## shorted FeCAP made of (111)-oriented Pca21 HfO2 and Ru(0001) electrodes, 6 cation planes thick, hcp Ru strained to fit the film, abrupt single-domain model, polarization counted from cubic fluorite, with 1/2 O removed and 1/2 F added for each outermost cation at its top interface, polarized away from the top interface
PBEsol on r2SCAN+rVV10 geometries results
remark: not checked against measurements; includes any change in the interface's reconstruction
energy change from the stoichiometric interface (relative to O2 and F2 at 0 K, uncorrected): 0.08 eV per O replaced